Simulation summary

formula, space group, functional, formation energy [eV per atom]
Zr3Sn2S5Se5, P3m1, r2SCAN+rVV10, -1.2
LiTaF₆, #12, r2SCAN+D3(BJ), -3.5